Simulation summary

crystal & space group & method & remark & result \\
\hline
FeIn2Se4 & I-42m & r2SCAN+rVV10 & - & mean atomic volume 27.2 Å³ per atom \\
Ba2SbO4 & I4/mmm & r2SCAN & - & reflectance at 450 nm 10 %; reflectance at 550 nm 7 %; reflectance at 633 nm 6 %; reflectance at 650 nm 7 % \\
Nb5Ge3 & I4/mcm & r2SCAN & - & interband ε2 averaged over 800–2500 nm 39 \\
C14H16N2O & P-1 & r2SCAN+rVV10 & - & effective mass of electrons at an angle of 14° to the crystallographic b axis 5.3 m0; electron effective mass at 19° from the normal to the bc plane 15 m0; me* (14° from c*) 47 m0 \\
FeAgLaCaO6 & Pc & r2SCAN+U & - & per-atom electron population of the occupied Fe(3d) states 5.7; barycentre of the filled part of the Fe 3d band referenced to the valence band edge Ev -5.20 eV; per-atom electron population of the occupied O(2p) states 5.0; barycentre of the filled part of the O 2p band referenced to the valence band edge Ev -2.09 eV \\
Fe8MnHf3 & R3m & r2SCAN & metallic, and in good metals electrons carry most of the heat & K/G 1.65; longitudinal sound velocity 5.22 km/s; transverse speed of sound 3.02 km/s; average speed of sound 3.35 km/s; Debye temperature θD 414 K; minimum phonon thermal conductivity 1.1 W m-1 K-1 \\
V3CsO8 & P21/m & r2SCAN + SOC & - & spin-orbit-induced spin splitting in the valence band 0.00 meV; valence-band spin-splitting strength αv 0.00 eV Å; conduction-band spin splitting 0.00 meV; conduction-band spin-splitting constant α 0.00 eV Å \\
C18H8F6N2 & P21/c & r2SCAN+rVV10 & - & per-atom electron population of the occupied C(2p) states 2.5; barycentre of the filled part of the C 2p band referenced to the valence band edge Ev -4.78 eV; per-atom electron population of the occupied H(1s) states 0.7; barycentre of the filled part of the H 1s band referenced to the valence band edge Ev -5.41 eV; per-atom electron population of the occupied N(2p) states 3.5; barycentre of the filled part of the N 2p band referenced to the valence band edge Ev -3.16 eV \\
TaSr2Na3S6 & C2/m & r2SCAN & - & ΔHf -1.68 eV atom⁻¹ \\
Cr2Ag2AsS6 & C2/m & r2SCAN & - & maximum local spin magnetic moment μ_spin within a sphere 2.61 Bohr magnetons \\
Ga4IrY & Pmma & r2SCAN & - & shortest Ir–Ga distance 2.38 angstrom; nearest-neighbour spacing d(Ga–Ga) 2.60 angstrom; shortest Y–Ir distance 2.93 angstrom \\
Cu2SrP2 & I4/mmm & r2SCAN & - & ε1 at 633 nm 6.9; imaginary permittivity ε″ at 633 nm 13 \\
Pu2YNa3Te6 & C2/m & r2SCAN+rVV10 & - & splitting between the top valence band and the next same-spin band 0.11 eV \\
Ti5Ge2Bi & I4/mcm & r2SCAN & - & electronic density of states at the Fermi level N(EF) 0.96 per eV per atom \\
CuTmGe & P63/mmc & r2SCAN & - & ⟨V_Bader⟩(Tm) 15.4 Å³; ⟨V_Bader⟩(Cu) 16.2 Å³; ⟨V_Bader⟩(Ge) 23.1 Å³ \\
phosgenite (Pb2CO3Cl2) & - & r2SCAN & - & per-atom electron population of the occupied O(2p) states 4.7; barycentre of the filled part of the O 2p band referenced to the valence band edge Ev -3.36 eV; per-atom electron population of the occupied Cl(3p) states 5.5; barycentre of the filled part of the Cl 3p band referenced to the valence band edge Ev -1.45 eV \\
AlTeO3F & P21/c & r2SCAN shifted to the HSE06 gap & - & refractive index along the b axis at 589 nm 1.86; n(589 nm) at 47° from the a axis 1.92; refractive index n for 589 nm light polarised at 31° to the c axis 1.98 \\
SnPdMg4 & C2/c & r2SCAN & - & interband ε2 at 0.5 eV 85; interband ε2 at 0.75 eV 55; interband ε2 at 1 eV 42; interband ε2 at 1.25 eV 39; interband ε2 at 1.5 eV 38; interband ε2 at 2 eV 24 \\
Sc3RbF10 & Pmma & HSE06 & - & computed energy gap 8.23 eV \\
AlIn3Sr2 & Cm & r2SCAN & - & interband ε2 at 0.5 eV 27; interband ε2 at 0.75 eV 27; interband ε2 at 1 eV 29; interband ε2 at 1.25 eV 27; interband ε2 at 1.5 eV 26; interband ε2 at 2 eV 31 \\
AuPd3Fe & C2/c & r2SCAN & - & iron electric field gradient (Vzz) -1.98 ×10²¹ V/m²; iron electric field gradient (EFG) asymmetry parameter 0.88 \\
MoRbCl6 & Cm & r2SCAN+U+rVV10 shifted to the HSE06 gap & - & computed absorption onset relative to the band gap 0.46 eV; direct-transition absorption onset at α = 10 × 10⁴ cm⁻¹ 2.16 eV; direct absorption coefficient at 589 nm 5.8 per μm; ideal solar conversion efficiency of a 0.5 micron thick PV cell without phonon-assisted absorption 21.5 % \\
TiZrAs2 & P63mc & r2SCAN & - & shear modulus 75.4 GPa; Young modulus 188 GPa; Poisson ratio (ν) 0.25; calculated density 6.35 g/cc; bulk modulus 125 GPa; universal anisotropy index A^U 0.67 \\
SnTi6Sb & Pm-3 & r2SCAN & - & computed energy gap 0.00 eV \\